Task: estimate the PET-OMat-S (machine-learned potential) result for the (11-20) surface of HfTiCo2Sb2 (R3m) (6.3 Å film).
Answer: γ_surf 1.70 J m⁻²

Q: What does DFT-LDA give for a (010)-oriented TiNbB₂ surface (Amm2, #38) (4.9 Å thick film)?
A: The D(E) averaged from about 0.2 eV below to about 0.2 eV above E_F is 0.993 states/eV per atom.

Task: estimate the GGA-PBEsol result for Fe₆Co₂PtNi₃ (Amm2, #38).
Answer: formation energy from the elements -0.03 eV per atom

Q: What does BLYP give for a (110)-oriented CoPt₂Ni surface (Pmmm, #47) (6.4 Å thick film) (remark: doubtful: it includes the strain energy of another functional's geometry)?
A: The γ_surf is 1.28 J m⁻².

Task: estimate the HSE06@PBE result for a (110)-oriented SrCaOsH₆ surface (F4̄3m, #216) (7.8 Å thick film).
Answer: ionization potential (IP) 4.80 eV

Task: estimate the DFT-LDA result for a (001) slab of WGeSi (~12 Å thick ({101} of the parent tetragonal lattice), outermost Ge replaced by Pd).
Answer: work function φ 5.14 eV

Task: estimate the GGA-PBEsol result for a neutral Al vacancy (V_Al) in CdInAlO₄ (Imma, #74) (28-atom host supercell).
Answer: average displacement of first-nearest-neighbor atoms away from the defect site 0.340 Å and max. displacement of host atoms 0.382 Å

Q: What does SevenNet-l3i5 (machine-learned potential) give for Sc4O3S3 (R32)?
A: The volume is 16.1 Å3/atom.